Computed values

1. hexagonal Ti$_4$SnBiN$_2$ (P-6m2): HISS density of states within about 0.4 eV of the Fermi level 0.390 states/eV per atom
2. (100)-oriented orthorhombic Mg$_2$ZnO$_3$ surface (Cmc2$_1$), thickness t = 14.7 Å: HSE06 calculated band gap 4.14 eV
3. MoP, film with its surfaces parallel to the (110) planes, ≈8 Å thick, P → As substitution at the outermost P sites: HSE12 calculated band gap 0.00 eV
4. rhombohedral Mg$_3$V$_2$O$_8$ (R-3m): PBEsol+DMFT largest lasting moment of a d shell in the paramagnet 0.049 μB, largest instantaneous moment of a d shell 1.470 μB
5. monoclinic TaWSiC$_3$ (Cm): HSE06 volume 12.3 Å³/atom
6. (100)-oriented tetragonal V$_2$MoO$_6$ surface (P4$_2$/mnm), thickness t = 9.3 Å: PBEsol mean distance to the nearest neighbour 1.843 Å, distance between the film's outermost nuclei 9.240 Å, shortest distance between two atoms 1.774 Å
7. pyrite-type ZnO$_2$, Pb-on-Zn substitution, substituted fraction x = 1/16: PET-OMat-S (machine-learned potential) substitution energy 1.66 eV
8. (110)-oriented monoclinic K$_2$OsBr$_6$ surface (C2/m), thickness t = 11.7 Å: PBEsol density of states within about 0.2 eV of the Fermi level 0.595 states/eV per atom, spin polarisation near the Fermi level -99.45 %, largest spin moment on one atom 1.268 μB
9. orthorhombic Ca$_2$Ir$_4$InGe$_3$ (C222), As-on-Ge substitution (5-fold site), substituted fraction x = 1/9: BEEF-vdW density of states within about 0.4 eV of the Fermi level 0.401 states/eV per atom
10. (110)-oriented cubic TiRhCuSn surface (F-43m), thickness t = 8.8 Å: PBEsol work function 4.44 eV
11. (110)-oriented cubic NpO$_2$ surface (Fm-3m), thickness t = 9.4 Å: PBEsol mean distance to the nearest neighbour 2.238 Å, distance between the film's outermost nuclei 7.459 Å, shortest distance between two atoms 2.189 Å
12. tetragonal NbPd$_4$ (I4/m), neutral Nb vacancy, 40-atom host supercell: PBEsol density of states within about 0.4 eV of the Fermi level 0.799 states/eV per atom
13. monoclinic Ca$_6$IrAg$_5$ (C2/m), Cd-on-Ag substitution (next to 8 Ca), substituted fraction x = 1/15: PBEsol substitution energy 0.08 eV
14. tetragonal FePtCu$_2$ (I-4m2), neutral antisite Fe on the Cu sublattice (site 1 of 2), 32-atom host supercell: r2SCAN mean outward shift of the defect site's first shell of neighbours -0.001 Å, largest shift of a host atom 0.034 Å
15. (11-20)-oriented hexagonal Nb$_4$B$_2$SnS surface (P-6m2), thickness t = 6.6 Å: LDA density of states within about 0.2 eV of the Fermi level 0.692 states/eV per atom
16. (11-20)-oriented hexagonal SrAl$_2$As$_2$ surface (P6$_3$/mmc), thickness t = 6.0 Å: LDA work function 4.15 eV
17. LaCu2P2 (P4/nmm), (100) surface, 8.4 Å film: PET-MAD-S 1.6 (machine-learned potential) surface energy 0.84 J/m2
18. Mg2FeGa3 (Cmcm), (010) surface, 8.5 Å film: HSE06 (remark: doubtful: the result may have an error that comes from the set-up or the analysis) largest spin moment on one atom 2.983 μB
19. MgCu5 (R32), (10-10) surface, 3.9 Å film: PBEsol density of states within about 0.2 eV of the Fermi level 0.381 states/eV per atom
20. Ca2Mg3Ir (P63/mmc), (10-10) surface, 15.3 Å film: r2SCAN mean distance to the nearest neighbour 2.942 Å, distance between the film's outermost nuclei 13.48 Å, shortest distance between two atoms 2.760 Å
21. Ca3Zr3Te3S2O16 (P1), far pair: DD-r2SCANH calculated widest gap near the Fermi level 4.401 eV, calculated gap between filled and empty levels 4.401 eV
22. monoclinic Pd$_2$Au$_3$Cu (C2/m), neutral Pd vacancy (site 3 of 3), 36-atom host supercell: HSE06 density of states within about 0.4 eV of the Fermi level 0.255 states/eV per atom
23. Co4Ni (I4/m), (110) surface, 7.7 Å film: MEAM (force field) surface energy 2.10 J/m2
24. MgLaPt (P31m), neutral N interstitial, 27-atom cell: rev-vdW-DF2 density of states within about 0.4 eV of the Fermi level 0.621 states/eV per atom
25. monoclinic KGaSe$_2$ (C2/c): HISS calculated smallest direct gap 3.765 eV, hole mass (harmonic mean over directions) 1.083 m_e
26. tetragonal WMn$_2$Pt$_9$ (P4/mmm): rMS-RPBEl density of states within about 0.4 eV of the Fermi level 0.706 states/eV per atom, spin polarisation near the Fermi level 24.75 %, largest spin moment on one atom 4.109 μB
27. (100)-oriented tetragonal YTi$_2$Co$_2$ surface (I4/mmm), thickness t = 12.3 Å: r2SCAN work function 3.73 eV
28. tetragonal SrMgAgSn$_2$ (I-4m2): PET-OMAD-S (machine-learned potential) bulk modulus 47 GPa
29. (001)-oriented orthorhombic ordered Sb$_2$Se$_{1.5}$Te$_{1.5}$ surface (Immm), thickness t = 10.8 Å: BLYP (remark: doubtful) density of states within about 0.2 eV of the Fermi level 0.428 states/eV per atom
30. (100)-oriented tetragonal UCuBi$_2$ surface (P4/nmm), thickness t = 4.5 Å: r2SCAN (remark: not the ground state) calculated band gap 0.00 eV
31. As$_2$O$_3$, two-dimensional crystal: HLE17 ionization energy 7.74 eV
32. trigonal LaLuSc$_2$Se$_6$ (P3m1), neutral antisite La on the Sc sublattice (site 1 of 2), 30-atom supercell, elemental reference states: PBEsol defect formation energy -0.92 eV